DFT results

At the PBE+D3(BJ) level, zinc blende beryllium selenide (F-43m) (ε = -3.6% along [111], all other strain components zero) shows a total (electronic + ionic) dielectric constant of 7.5.